Q: What does LC-ωPBE-D3(BJ)/SMD//B3LYP-D4 give for the wet chemical oxidation of the Si-Si bond of Si(SiH3)2(OH)-SiH3 (Si cluster model) with aqueous H2O2 (1 further explicit water, etchant at 1 mol/L, multistep oxidation) (remark: this method missed its lab check)?
A: The effective activation Gibbs energy at 25 °C (maximum rise above the lowest preceding minimum, reactants included) is 142.6 kJ mol⁻¹ and the log10 of the per-bond transition state theory rate in s⁻¹ at 25 °C in 1 M etchant is -12.2.

Q: What does r2SCAN on r2SCAN+rVV10 geometries give for a surface N atom (bonded to 2 H and Si, and to Al of the adsorbate; donating an H bond to N; level with the adsorbate-free surface's top heavy atom) beside intact adsorbed AlEt3 on β-Si3N4(0001) surface with 6.0 NH2 and 6.0 NH groups per nm² (coverage 0.67 per nm²)?
A: The N Bader charge (ground state) is -1.73 e and the Bader charge of N with the core hole (hole charge included) is -1.51 e.

Task: estimate the PBEsol ΔSCF on r2SCAN+rVV10 geometries result for an O atom (in C2H7HfO3; bonded to C and Hf; accepting an H bond from O; one of 2 alike) of the adsorbed product of the step O-Hf(OMe)3* + H2O → O-Hf(OH)(OMe)2* + MeOH (earlier: Hf(OMe)4 monomer binds at O-H and loses OMe as MeOH) on α-cristobalite SiO2(101) with 4.9 single silanols per nm² (coverage 0.61 per nm²) (remark: its lab check passed, but had no case like this; the product may have lower forms).
Answer: EB(O 1s) (adsorbate-free surface E_vac = 0, calibrated to one experimental line) 537.30 eV and oxygen 1s core-electron binding energy shift (ΔCEBE) from the same level in the substrate -0.64 eV

Q: What does rev-vdW-DF2 give for SiF/Mo(111) (1.2 nm² cell) (remark: lies above a mixture of thinner and denser layers in rev-vdW-DF2)?
A: The ΔEf per adsorbate at θ = 6.7 nm⁻² (ref. HF(g), SiH4(g), H2(g)) is -2.80 eV.